DFT results

BEEF-vdW predicts that the neutral Ni vacancy (V$_{Ni}$) (site 2 of 4) in Mg$_{3}$HfNi$_{8}$ (space group Cm) (36-atom cell, from the pure elements) (remark: doubtful: it includes the strain energy of another functional's geometry) has a formation energy of 1.4 eV.

r2SCAN gives a neutral Nb-on-Co antisite (Nb$_{Co}$) (next to 6 Co, 2 Nb, 2 Ni and 2 Ta) in TaNbCo$_{5}$Ni (space group P4/mmm) (32-atom cell, from the pure elements) (remark: doubtful: the cells may be in different spin or electronic states, so their differences needn't come from the stated change) a formation energy of 0.7 eV.

r2SCAN predicts that a neutral Sc interstitial (Sc$_{i}$) in ScNiSi$_{3}$ (space group Cmmm) (50-atom cell, from the pure elements) has a formation energy of 1.2 eV.

N12 predicts that a neutral H interstitial (H$_{i}$) in ordered InP$_{0.25}$As$_{0.75}$ (space group Pm) (32-atom cell, from the pure elements) (remark: doubtful: it includes the strain energy of another functional's geometry) has a formation energy of 1.1 eV.

r2SCAN predicts that a neutral Mo-on-vanadium antisite (Mo$_{V}$) in Ti$_{2}$VMo$_{5}$ (space group I4/mmm) (32-atom cell, from the pure elements) has a formation energy of -0.2 eV.

r2SCAN gives a neutral Te interstitial (Te$_{i}$) in BeHg$_{6}$Te$_{7}$ (space group R3) (28-atom cell, from the pure elements) a formation energy of 1.4 eV.

r2SCAN predicts that a neutral Te vacancy (site 1 of 4) in CdZn5Te6 (space group R3) (24-atom cell, from the pure elements) has a formation energy of 2.9 eV.

HSE06 predicts that a neutral Cs vacancy in CsCrSe2 (space group R-3m) (52-atom cell, from the pure elements) (remark: doubtful: it includes the strain energy of another functional's geometry) has a formation energy of 1.6 eV.